Simulation summary

With PW91, we obtain for Zr in Fm3̄m, #225 (remark: doubtful: it includes the strain energy of another functional's geometry) an energy relative to hcp of 38.23 meV per atom.